DFT results

Calculations on a sheet of Sn2S3Te (Pmc21) (1 layer) with LDA yield a density of states within about 0.2 eV of the Fermi level of 0.153 states/eV per atom.